Heusler Co2MnGa (Fm-3m), (110) surface, 8.0 Å film / GGA-PBEsol / average nearest-neighbor distance ⟨dNN⟩: 2.393 angstrom / vertical distance between the film's topmost and bottommost nuclei: 6.258 angstrom / shortest interatomic distance: 2.339 angstrom
InZrCN (P4/mmm), (110) facet, 9.3 Å film / GGA-PBE / average nearest-neighbor distance ⟨dNN⟩: 2.215 angstrom / vertical distance between the film's topmost and bottommost nuclei: 7.240 angstrom / shortest interatomic distance: 2.079 angstrom